Simulation summary

Ba2Au3Al4As (space group P-4m2) by r²SCAN+SOC => electronic density of states near the Fermi level (within about 0.2 eV) 0.511 states/eV per atom
Sc₄In₃N₇ (space group #139), I4/mmm order with 57% unlike pairs by vdW-DF-C09 (remark: doubtful: it includes the strain energy of another functional's geometry) => formation enthalpy -1.40 eV per atom
Rb₂LiAuH₆ (space group #139), +1% uniaxial strain along [100], other dimensions held by r2SCAN meta-GGA => strain energy E_s 0.042 meV atom⁻¹, uniaxial stress σ (positive in tension) 0.290 GPa
Ti₂V₂C₃N (space group #166) by HSE06 hybrid DFT => volume per atom 9.1 Å³ per atom
SO₂ (space group #41) by rev-vdW-DF2 => formation enthalpy -1.18 eV per atom
SrPd₂SnP (space group #107) by vdW-DF3-opt1 => electronic density of states near the Fermi level (within about 0.2 eV) 0.460 states/eV per atom
K₃TaSeTe₃ (space group #36), Cm order with 39% unlike pairs by HSE06 hybrid DFT => calculated band-gap energy 2.16 eV
La₆GeAs₂ (space group #38) by r2SCAN meta-GGA => calculated band-gap energy 0.00 eV
CsBrF₂ (space group #166), on the lattice of RbBrF2 by SOGGA => c11 30.25 GPa, c12 30.74 GPa, c13 27.54 GPa, c33 25.00 GPa, c44 -5.36 GPa
TiAl4 (space group I4/m) by HSE06 hybrid DFT => B_0 98 GPa
BaSr3O8 (space group Pmm2) by DD-r²SCANH => calculated E_g (direct) 6.481 eV, median energy of optical excitations 13.62 eV
Al₃VC₂P₂ (space group #164) by r2SCAN meta-GGA => ρ 3.794 g/cm3, average nearest-neighbor distance ⟨d_NN⟩ 2.182 Å, a-axis length 3.111 Å, ⟨d⟩ from the Al site to its 3 NNs 2.075 Å